Calculated properties

With r2SCAN meta-GGA, we obtain for Ir diffusion by exchange with a vacancy in tantalum nitride (#187) (replacing tantalum, with a tantalum-site vacancy as its partner) (remark: not checked against measurements; activation energies built on it missed their lab check) a migration energy in the (001) plane of 3.91 eV, an upper limit on the migration energy for diffusion in all three dimensions of 4.84 eV and a peak energy of the highest impurity–vacancy exchange step, measured from the most strongly bound impurity–vacancy pair of 3.59 eV.
With harmonic transition-state theory on rev-vdW-DF2, we obtain for H2O2(ads) → 2 OH(ads) on Mo(110) with 10.7 preadsorbed O atoms per nm² (periodic surface cell of 1.12 square nanometres) (remark: this method missed its lab check on clean surfaces' barriers; an adsorbed state may be short-lived; the layer has a lower arrangement that the search missed; no saddle, as the path falls straight to the products) a log10(k_f/s⁻¹) at 200 °C of 13.0, a log10(k_f/s⁻¹) at 300 °C of 13.1 and a log10(k_f/s⁻¹) at 400 °C of 13.1.